monoclinic Hf₀.₅Zr₀.₅O₂, space group P21/c, with Sr on 6.25% and Nb on 12.5% of cation sites, stress-free, one quasi-random Hf13Zr13Nb4Sr2O64 cell
functional: HSE06 on r2SCAN+rVV10 geometries
remark: not checked against measurements
calculated band gap (counting any defect levels): 4.5 eV